Compound; System; Method; Remark; Result
clean TiN(100); "reaction [C2H5S2]* + Ru(tmm)(CO)3 → [C2H5S2]Ru(tmm)(CO)2* + CO (Ru(tmm)(CO)3 = tricarbonyl(trimethylenemethane)ruthenium) at a full inhibitor layer of 1,2-ethanedithiol (bound by ethanedithiol → C2H5S2* + ½ H2; 3.4 per nm²), 1.78 nm² supercell"; r2SCAN+rVV10; "not checked against measurements; an unconfirmed saddle; its electronic state is in doubt; the reference layer relaxed to a lower form"; "TS energy relative to separated reactants 1.17 eV; activation energy from the adsorbed state 1.69 eV"
Ru(0001), with a quarter layer of O in hcp hollows (2×2); "reaction HfCl4 → HfCl3* + Cl* at a full inhibitor layer of butanethiol (bound by BuSH → C4H9S* + ½ H2; 5.7 per nm²), 1.76 nm² cell"; rev-vdW-DF2//r2SCAN+rVV10; "not checked against measurements; the inhibitors move aside, over an unknown barrier; the top may be a constrained point on the way into the layer"; "TS energy relative to separated reactants 2.36 eV; activation energy from the adsorbed state 2.64 eV; increase in TS energy caused by the inhibitor, relative to the uninhibited surface, each at its best site 4.26 eV"
amorphous HfO2 with 6.7 OH/nm²; "reaction [C3H7O]* + HfCl4 → Cl* + [C3H7O]HfCl3 at a full inhibitor layer of isopropanol (bound by iPrOH + OH* → C3H7O* + H2O; 5.0 per nm²), 1.19 nm² supercell"; optB88-vdW//r2SCAN+rVV10; "not checked against measurements; one patch of a glass that a learned potential made; other bonds change too; the top may be a constrained point on the way into the layer"; TS energy relative to separated reactants 0.43 eV
(110) face of tungsten with a half monolayer of atomic oxygen adsorbed in threefold hollow positions (2×1 periodicity); "reaction [C4H9S]* + HfCl4 → Cl* + [C4H9S]HfCl3* at a full inhibitor layer of butanethiol (bound by BuSH → C4H9S* + ½ H2; 5.3 per nm²), less one molecule per cell,, 1.70 nm² supercell"; r2SCAN+rVV10; "not checked against measurements; the reference layer relaxed to a lower form; the top may be a constrained point on the way into the layer"; TS energy relative to separated reactants 0.54 eV
amorphous SiO2 with 4.1 OH/nm²; "reaction O-H* + Mn(iPr-amd)2 → O-Mn(iPr-amd)* + HiPr-amd (Mn(iPr-amd)2 = bis(N,N'-diisopropylacetamidinato)manganese) at a full inhibitor layer of (dimethylamino)trimethylsilane (bound by SiMe3(NMe2) + H* → SiC3H9* + C2H7N; 2.8 per nm²), 1.45 nm² supercell"; optB88-vdW//r2SCAN+rVV10; "not checked against measurements; a higher saddle may lie on the way; one patch of a glass that a learned potential made; the slab has a lower form"; "TS energy relative to separated reactants 1.89 eV; activation energy from the adsorbed state 3.18 eV"
clean Cu(111); "reaction Rh(acac)3 → C15H20O6Rh* + H* (by C-H scission; Rh(acac)3 = tris(acetylacetonato)rhodium), 1.48 nm² supercell"; rev-vdW-DF2//r2SCAN+rVV10; r2SCAN+rVV10 missed its lab check on barriers; TS energy relative to separated reactants 0.39 eV